First-principles data

According to r²SCAN, Sc4S3 (Cmmm, orthorhombic) has a lowest principal value of ρe-ph at 300 K from the r2SCAN functional of 37.34 μΩ·cm.

At the r²SCAN level, Ga4Cu4Hf3 (Immm, orthorhombic) shows a lowest principal value of ρe-ph at 300 K from the r2SCAN functional of 20.59 μΩ·cm.